Computed values

| Formula | Case | Theory | Remark | Infrared intensity (per cell, field normal to the surface) [km/mol] |
|---|---|---|---|---|
| uncovered (0001) face of ruthenium | band of the C-C stretch of CH2 bonded to C and two Ru (mixed with the scissor of CH2 bonded to C and two Ru; one mode per cell) at the reacting site after the step Et* → CH2=CH2* + H* (earlier: Et is adsorbed alone), lateral cell size 1.0 nm² | r²SCAN+rVV10 | not checked against measurements; the product may have lower forms | 1.4 |